Calculated properties

Pd1 S2 Se4 Ta2 in C2/m by r²SCAN+rVV10 -> average partial charge on palladium by Bader partitioning 0.20 e, average partial charge on tantalum by Bader partitioning 1.90 e, average partial charge on selenium by Bader partitioning -0.63 e, average partial charge on sulfur by Bader partitioning -0.75 e